Calculated properties

With DFT (PBE), we obtain for Ag1 As2 Ca1 Co1 (I-4m2) (ε_biax = -0.5% in the (001) plane) a magnetic moment of 0.00 μB/atom.
With DFT (PBEsol), we obtain for spinel NiIn2S4 (under uniaxial strain of -1.5% in the [111] direction) an a-axis lattice constant of 10.35 Å, a mass density of 4.992 g/cm^3, an average nearest-neighbor distance ⟨dNN⟩ of 2.318 Å, a smallest first-neighbour distance of sulfur of 2.196 Å, a longest S bond length in the first coordination shell of 2.207 Å and an average lateral strain of 0.472 %. Experiment gives unstrained NiIn2S4 (inverse spinel, Fd-3m) a density of 4.8 g/cm³. Experiment gives unstrained NiIn2S4 (spinel, Fd-3m) a = 10.464 Å.
With DFT (PBEsol), we obtain for 4H-SiC (under uniaxial strain of -0.8% in the [0001] direction) an elastic strain energy of 1.135 meV per atom and a σ (uniaxial, tension positive) of -4.329 GPa.
Calculations on GaAl3PAs3 (Cm) (+0.8% uniaxial strain along [010]) with DFT (PBE) yield a theoretical minimum direct energy gap of 1.360 eV.